Simulation summary

Within r2SCAN, SrCaCo4Ga3B (C2) is found to have an average bond length from Ga to its 4 closest atoms of 2.333 angstrom and an average bond length from B to its 4 closest atoms of 1.947 angstrom.
monoclinic Al2Ga2TeSeS2 (Cm, No. 8) was studied in r2SCAN+D3(BJ), where its average bond length from Ga to its 4 closest atoms equals 2.476 angstrom and its average bond length from Al to its 4 closest atoms equals 2.436 angstrom.
monoclinic InGaAl4Se6 (Cm, No. 8) was studied in HSE06+D3, where its average bond length from Ga to its 4 closest atoms equals 2.495 angstrom and its average bond length from In to its 4 closest atoms equals 2.642 angstrom.
monoclinic In3Ga4P2As5 (Cm, No. 8) was studied in HSE06, where its average bond length from Ga to its 4 closest atoms equals 2.465 angstrom.
Within r2SCAN, triclinic In2AlGa3As4Sb2 (P1, No. 1) is found to have an average bond length from Ga to its 4 closest atoms of 2.540 angstrom.
monoclinic AlGa5PAs2Sb3 (Cm, No. 8) was studied in HSE06, where its average bond length from Ga to its 4 closest atoms equals 2.540 angstrom and its average bond length from Al to its 4 closest atoms equals 2.575 angstrom.
Within r2SCAN, Sc3RuCoAl2Ga2 (Pm) is found to have an average bond length from Ga to its 4 closest atoms of 2.680 angstrom and an average bond length from Al to its 4 closest atoms of 2.614 angstrom.
orthorhombic AlGa3Sb2As2 (Amm2, No. 38) was studied in HSE06, where its average bond length from Ga to its 4 closest atoms equals 2.572 angstrom.
monoclinic In3Ga3P4Sb2 (Cm, No. 8) was studied in r2SCAN, where its average bond length from Ga to its 4 closest atoms equals 2.481 angstrom and its average bond length from In to its 4 closest atoms equals 2.636 angstrom.
Within HSE06, monoclinic Au2AlGaGe2Se8 (C2, No. 5) is found to have an average bond length from Ga to its 4 closest atoms of 2.433 angstrom and an average bond length from Al to its 4 closest atoms of 2.413 angstrom.
Within r2SCAN+D3(BJ), InAl2Ga3Te3Se3 (Cm) is found to have an average bond length from Ga to its 4 closest atoms of 2.560 angstrom and an average bond length from Al to its 4 closest atoms of 2.509 angstrom.
Within r2SCAN+D3(BJ), monoclinic Al5GaSe6 (Cm, No. 8) is found to have an average bond length from Ga to its 4 closest atoms of 2.485 angstrom and an average bond length from Al to its 4 closest atoms of 2.468 angstrom.
Within HSE06, monoclinic Al5GaPAs2Sb3 (Cm, No. 8) is found to have an average bond length from Ga to its 4 closest atoms of 2.526 angstrom and an average bond length from Al to its 4 closest atoms of 2.556 angstrom.
Tl3Ga3Se4Te2 (Cm) was studied in r2SCAN+D3(BJ), where its average bond length from Ga to its 4 closest atoms equals 2.541 angstrom.
Within r2SCAN+D3(BJ), monoclinic AlGaS2I2 (Pc, No. 7) is found to have an average bond length from Ga to its 4 closest atoms of 2.369 angstrom and an average bond length from Al to its 4 closest atoms of 2.343 angstrom.
Within r2SCAN+D3(BJ), monoclinic InGa3Te2S2 (Pm, No. 6) is found to have an average bond length from Ga to its 4 closest atoms of 2.496 angstrom and an average bond length from In to its 4 closest atoms of 2.706 angstrom.
Within r2SCAN, orthorhombic Ag3Zn6GaB2O12 (I222, No. 23) is found to have an average bond length from Ga to its 4 closest atoms of 1.844 angstrom.
Within r2SCAN, monoclinic In3GaBP2As3 (C2, No. 5) is found to have an average bond length from Ga to its 4 closest atoms of 2.502 angstrom and an average bond length from B to its 4 closest atoms of 2.149 angstrom.
Within r2SCAN, ScGa3Al3N7 (Cm) is found to have an average bond length from Ga to its 4 closest atoms of 1.959 angstrom.
Within r2SCAN, α′-Ga2S3 (Cc, No. 9) is found to have an average bond length from Ga to its 4 closest atoms of 2.293 angstrom.
monoclinic In5GaPAs5 (Cm, No. 8) was studied in r2SCAN, where its average bond length from Ga to its 4 closest atoms equals 2.462 angstrom and its average bond length from In to its 4 closest atoms equals 2.627 angstrom.
monoclinic Sr2GaTe4 (P21/m, No. 11) was studied in r2SCAN, where its average bond length from Ga to its 4 closest atoms equals 2.622 angstrom.
Within r2SCAN, monoclinic InGa3Al2N4P2 (C2, No. 5) is found to have an average bond length from Ga to its 4 closest atoms of 2.099 angstrom and an average bond length from In to its 4 closest atoms of 2.173 angstrom.
monoclinic In3AlGaSbAs4 (Cm, No. 8) was studied in r2SCAN, where its average bond length from Ga to its 4 closest atoms equals 2.537 angstrom and its average bond length from Al to its 4 closest atoms equals 2.489 angstrom.